Computed values

FeCl₂F₆ [#148] (under 4.5 GPa) was studied in SCAN+rVV10, where its magnetic moment equals 0.2 Bohr magnetons per atom.